With GGA-PBE, we obtain for the (11-20) surface of AuPdSn2 (space group P-3m1) (4.2 Å slab) a work function of 4.28 eV.

Calculations on IrSiTa (space group Pnma) with GGA-PBE yield a density of states within about 0.4 eV of the Fermi level of 0.319 states/eV per atom.